When Mg2SrP2O8 [R-3, rhombohedral] (on the lattice of SrMg2As2O8) is calculated with r2SCAN meta-GGA, the conduction-band effective mass is 0.43 m₀.
We ran rVV10 on C2H4N2Se2 [P21/c] and found that its orientationally averaged effective hole mass (harmonic average) is 1.226 m₀.